Calculated properties

Formula; Case; Functional; Remark; Result
LiF(100); ligand transfer F* + SiHCl3 → Cl* + SiHFCl2, which hands Cl to a top Li atom (originally bonded to 5 F), 1.18 nm² cell; rev-vdW-DF2//r2SCAN+rVV10; "r2SCAN+rVV10 missed its lab check on barriers; the saddle may be that of another motion"; "intrinsic activation energy (relative to the adsorbed reactant) 0.82 eV; saddle-point energy relative to the separated reactants 0.54 eV; reverse activation energy from the adsorbed products 0.97 eV; overall energy barrier, desorption included (largest energy rise from any state to any later state) 0.82 eV"
(2×1)-reconstructed Si(100) carrying one I on every dimer atom; etch step (*Si)2(*SiI)SiI + Br(g) → (*Si)2SiIBr + *SiI• (Br• breaking the Si-Si dimer bond), 1.18 nm² cell; r2SCAN+rVV10; "this method missed its lab check on barriers; includes the strain of a crowded layer; semilocal DFT tends to lower or remove radicals' barriers"; "intrinsic activation energy (relative to the adsorbed reactant) 1.08 eV; reverse barrier from an intermediate 0.27 eV; overall activation barrier (maximum energy increase from any state to a subsequent one) 1.08 eV"
(111)A-oriented GaAs with a clean 2×2 surface; "reaction PH3(g) → PH2* + H* (dissociative adsorption; PH2 goes to the Ga atom and H to the As atom) at two bonded surface atoms (bare Ga and bare As), 1.66 nm² cell"; RPBE//r2SCAN+rVV10; r2SCAN+rVV10 missed its lab check on barriers; "activation barrier from the adsorbed state 1.24 eV; ΔE_TS with reactants at infinite separation as reference 1.20 eV; activation energy for the back reaction 1.00 eV"
bare Ge(100), with buckled dimers (p(2×2)); reaction MeOH → OMe* + H* (dissociative adsorption), 1.28 nm² cell; HSE06-D3(BJ)//r2SCAN+rVV10; r2SCAN+rVV10 missed its lab check on barriers; "activation barrier from the adsorbed state 1.02 eV; ΔE_TS with reactants at infinite separation as reference 0.21 eV; activation energy for the back reaction 1.31 eV"
β-Si3N4(0001) terminated with 6.0 NH2/nm² and 6.0 NH/nm²; "etch step (*N)2SiF2 + HCl(g) → (*N)SiClF2 + *NH (HCl breaking the Si-N back bond; once the site has reacted with 1 HF; the site also has a dative bond to *NH2), 1.50 nm² cell"; rev-vdW-DF2//r2SCAN+rVV10; "r2SCAN+rVV10 missed its lab check on barriers; a higher saddle may lie on the way; a lower path may exist"; "intrinsic activation energy (relative to the adsorbed reactant) 2.95 eV; saddle-point energy relative to the separated reactants 1.97 eV; energy barrier for the back reaction 1.77 eV"
chlorinated α-Al2O3(0001) (5.1 nm⁻² terminal Cl, 5.1 nm⁻² μ-OH); reaction O-H* + SiH2(NEt2)2 → O-SiH2(NEt2)* + HNEt2 (first ligand exchange), 1.37 nm² cell; RPBE//r2SCAN+rVV10; r2SCAN+rVV10 missed its lab check on barriers; "energy barrier from a local minimum to a saddle point, largest along the path 3.74 eV; ΔE_TS with reactants at infinite separation as reference 3.19 eV; E_a,rev (largest minimum-to-saddle rise) 3.95 eV"
fluorinated wurtzite ZnO(10-10), with 11.9 F per nm²; ligand transfer F* + SiF3Cl → Cl* + SiF4, which hands Cl to a top Zn atom (originally bonded to 4 F and 1 O), 1.34 nm² cell; RPBE//r2SCAN+rVV10; "r2SCAN+rVV10 missed its lab check on barriers; a higher saddle may lie on the way; other bonds change too; the saddle covers only a later part of the step; the saddle may be that of another motion; the surface is metastable, as it has a lower form"; "activation energy barrier, intermediate as reference 0.19 eV; saddle-point energy relative to the separated reactants 1.85 eV"
SiO2(101) (α-cristobalite, 4.9 single silanols/nm²); "reaction O-GaEt2* + N2H4 → O-GaEt(NHNH2)* + C2H6 (co-reactant's ligand exchange; following O-H* + GaEt3 → O-GaEt2* + C2H6; the grafted Ga is bonded to one O and one OH of the surface), 1.63 nm² cell"; rev-vdW-DF2//r2SCAN+rVV10; r2SCAN+rVV10 missed its lab check on barriers; "E_a (from the adsorbed state) 1.13 eV; saddle-point energy relative to the reactant asymptote 0.05 eV; reverse activation energy relative to the adsorbed products 0.94 eV"
W(110) clean surface; reaction Ni(CO)4 → Ni(CO)3* + CO* (dissociative adsorption), 1.13 nm² cell; r2SCAN+rVV10; "this method missed its lab check on barriers; a lower path may exist"; "activation barrier from the adsorbed state 0.20 eV; ΔE_TS with reactants at infinite separation as reference -5.00 eV; activation energy for the back reaction 0.16 eV"
clean GaN (10-10) facet; "reaction Mg(C5H5)2(g) → MgC5H5* + C5H5* (dissociative adsorption; MgC5H5 goes to the N atom and C5H5 to the Ga atom) at two top atoms that face each other across a trough (bare Ga and bare N), 1.32 nm² cell"; RPBE//r2SCAN+rVV10; "r2SCAN+rVV10 missed its lab check on barriers; a higher saddle may lie on the way; a lower path may exist; crowded by its periodic images; the saddle covers only a later part of the step"; "activation energy from the start of the reaction path 0.42 eV; ΔE_TS with reactants at infinite separation as reference -0.38 eV"
Si(001)-2×1 topped by a layer of Ge and otherwise clean; "reaction SiHCl* → SiH* + Cl* (decomposition of an adsorbed fragment; the group's Cl moves to a surface Ge atom that is two bonds from its site) bridging the two atoms of one dimer (Ge and Ge), 2.36 nm² cell"; rev-vdW-DF2//r2SCAN+rVV10; "r2SCAN+rVV10 missed its lab check on barriers; other bonds change too"; "energy barrier 0.97 eV; backward energy barrier 0.56 eV"
uncovered (110) surface of TiO2 in the rutile structure; etch step SF6(g) → F (on 1 Ti) + SF5 (on 1 O) (SF6 breaking its S-F bond), 1.15 nm² cell; r2SCAN+rVV10; "not checked against measurements; its electronic state is in doubt; sensitive to the slab's thickness; the saddle may be that of another motion"; "intrinsic activation energy (relative to the adsorbed reactant) 2.05 eV; saddle-point energy relative to the separated reactants 1.56 eV; energy barrier for the back reaction 3.20 eV; overall activation barrier (maximum energy increase from any state to a subsequent one) 2.05 eV"
hydroxylated monoclinic HfO2(001), with 7.6 bridging OH per nm²; reaction O-H* + MgCp2 → O-Mg(C5H5)* + CpH (first ligand exchange), 1.06 nm² cell; r2SCAN+rVV10; "this method missed its lab check on barriers; a higher saddle may lie on the way"; "activation barrier from the adsorbed state 0.32 eV; ΔE_TS with reactants at infinite separation as reference -0.87 eV; reverse activation energy from the adsorbed products 0.70 eV"
bare GaP(110); etch step CF4(g) → CF3 (near the surface, with no covalent bond to it) + F (on 1 Ga) (CF4 breaking its C-F bond), 1.25 nm² cell; r2SCAN+rVV10; "not checked against measurements; a spin crossing wasn't calculated"; "intrinsic activation energy (relative to the adsorbed reactant) 2.03 eV; saddle-point energy relative to the separated reactants 1.80 eV; overall activation barrier (maximum energy increase from any state to a subsequent one) 2.03 eV"
ScF3(100) at its fivefold site; ligand transfer F* + In(CH3)3 → CH3* + InF(CH3)2, which hands CH3 to a top Sc atom (originally bonded to 5 F), 1.62 nm² cell; RPBE//r2SCAN+rVV10; "r2SCAN+rVV10 missed its lab check on barriers; no saddle was found; the product has a lower form"; intrinsic activation energy (relative to the adsorbed reactant) 2.02 eV
clean (110) InP; "reaction Si2H6(g) → SiH3* + SiH3* (dissociative adsorption; SiH3 goes to the In atom and SiH3 to the P atom) at two top atoms that face each other across a trough (bare In and bare P), 1.47 nm² cell"; rev-vdW-DF2//r2SCAN+rVV10; r2SCAN+rVV10 missed its lab check on barriers; "E_a (from the adsorbed state) 0.83 eV; saddle-point energy relative to the reactant asymptote 0.25 eV; backward energy barrier 0.84 eV; overall E_a (max. rise from any state to a later state) 0.83 eV"
amorphous ZnSnO3; reaction Zn-O + H2 → Zn-H + H-O of one molecule with one Zn-O bond, at one 1.99 Å bond picked as typical, with the attacked Zn bonded to 4 O, and the leaving O to 4 Zn at angles of 90°, 109° and 113° to the bond; r2SCAN+rVV10; "barely checked against measurements; a learned potential made the glass; other bonds change too; probably about 0.2 eV too low, to judge by coupled cluster on molecules; the search is unsure in glasses with a metal; reducing the cations instead may be far more favourable; includes the molecule's move from another atom, where it may react more easily; a higher saddle may lie on the way"; E_TS − E(lowest state of the molecule beside the bond) 0.54 eV
Ta(110) with a terrace Cl coverage of 4.9 nm⁻²; etch step *TaCl2 + *Cl → TaCl3(g) (the Ta is an adatom, and takes Cl from the terrace), 1.23 nm² cell; RPBE//r2SCAN+rVV10; "not checked against measurements; a higher saddle may lie on the way"; "activation energy E_a 0.67 eV; overall energy barrier, desorption included (largest energy rise from any state to any later state) 3.14 eV"
hydrogen-covered InN(0001); "reaction Ga(C2H5)3(g) + H* → Ga(C2H5)2* + C2H6(g) (exchange with a surface group; the molecule's C atom bonds to the surface group's H atom, and the rest of the molecule stays on the surface) at a surface In atom, H on three top atoms in four, 1.30 nm² cell"; HSE06-D3(BJ)//r2SCAN+rVV10; not checked against measurements; "activation barrier from the adsorbed state 1.22 eV; ΔE_TS with reactants at infinite separation as reference -0.23 eV; reverse activation energy from the adsorbed products 1.99 eV; overall activation energy, largest rise from any state to a later one, with desorption included 1.22 eV"
amorphous La2Si2O7; reaction Si-O + H2 → Si-H + H-O of one molecule with one Si-O bond, at the bond with the lowest transition state found; rev-vdW-DF2 on r2SCAN+rVV10 geometries; "barely checked against measurements; a learned potential made the glass; probably about 0.2 eV too low, to judge by coupled cluster on molecules; the search is unsure in glasses with a metal; the attacked bond doesn't fully break"; E_TS − E(lowest state of the molecule beside the bond) 1.33 eV
chlorine-passivated (2×1) reconstruction of the germanium (001) surface, outside the reaction site; reaction I* + H* → HI(g) (recombinative desorption) at the two atoms of one dimer (Ge-I and Sn-H), 2.56 nm² cell; HSE06-D3(BJ)//r2SCAN+rVV10; r2SCAN+rVV10 missed its lab check on barriers; "reaction barrier 1.21 eV; reverse activation energy from the adsorbed products 0.20 eV; overall activation energy, largest rise from any state to a later one, with desorption included 1.91 eV"
hydroxylated hexagonal La2O3(0001), with 10.0 OH per nm²; reaction OH* + phenol → OPh* + H2O (surface group's replacement), 1.20 nm² cell; rev-vdW-DF2//r2SCAN+rVV10; "not checked against measurements; a barrierless path may exist; a higher saddle may lie on the way; the product isn't quite the equation's; the saddle covers only a later part of the step"; "transition-state energy relative to an intermediate 0.05 eV; ΔE_TS with reactants at infinite separation as reference -1.04 eV; overall activation energy, largest rise from any state to a later one, with desorption included 0.61 eV"
otherwise H-covered diamond(001)-2×1; reaction H2O(g) → OH* + H* (dissociative adsorption) at the two atoms of one dimer (bare C and bare C), 1.01 nm² cell; ωB97M-V//r2SCAN+rVV10; r2SCAN+rVV10 missed its lab check on barriers; "activation barrier from the adsorbed state 1.00 eV; ΔE_TS with reactants at infinite separation as reference 0.69 eV; activation energy for the back reaction 3.80 eV"
otherwise bare AlN(10-10); "reaction H2O(g) + Cl* → OH* + HCl(g) (exchange with a surface group; the molecule's H atom bonds to the surface group's Cl atom, and the rest of the molecule stays on the surface) at a surface Al atom, a neighbouring N bears H, 1.23 nm² cell"; ωB97M-V//r2SCAN+rVV10; "not checked against measurements; a barrierless path may exist; the saddle may be that of another motion"; "activation barrier from the adsorbed state 0.14 eV; ΔE_TS with reactants at infinite separation as reference 0.29 eV; reverse activation energy from the adsorbed products 0.37 eV; overall activation energy, largest rise from any state to a later one, with desorption included 0.77 eV"
surface-fluorinated rutile-type SnO2(110) with an areal F density of 9.3 nm⁻²; ligand transfer F* + Si(CH3)4 → CH3* + SiF(CH3)3, which hands CH3 to a top Sn atom (originally bonded to 5 O and 1 F), 1.29 nm² cell; rev-vdW-DF2//r2SCAN+rVV10; "r2SCAN+rVV10 missed its lab check on barriers; a higher saddle may lie on the way; a lower path may exist; sensitive to the slab's thickness"; "intrinsic activation energy (relative to the adsorbed reactant) 1.27 eV; saddle-point energy relative to the separated reactants 0.76 eV; reverse activation energy from the adsorbed products 1.46 eV"
α-AlF3(11-20); ligand transfer F* + HI → I* + HF, which hands I to a top Al atom (originally bonded to 5 F), 1.39 nm² cell; r2SCAN+rVV10; this method missed its lab check on barriers; "intrinsic activation energy (relative to the adsorbed reactant) 0.45 eV; saddle-point energy relative to the separated reactants -0.17 eV; reverse activation energy from the adsorbed products 0.57 eV"
Al3O3N in non-crystalline form; reaction Al-O + NH3 → Al-NH2 + H-O of one molecule with one Al-O bond, at one 1.77 Å bond picked as typical, with the attacked Al bonded to 3 O and 1 N, and the leaving O to 3 Al at angles of 112° and 114° to the bond; r2SCAN on r2SCAN+rVV10 geometries; "barely checked against measurements; a learned potential made the glass; other bonds change too; probably about 0.2 eV too low, to judge by coupled cluster on molecules; the search is unsure in glasses with a metal; includes the molecule's move from another atom, where it may react more easily; the attacked bond doesn't fully break; a higher saddle may lie on the way"; E_TS − E(lowest state of the molecule beside the bond) 2.47 eV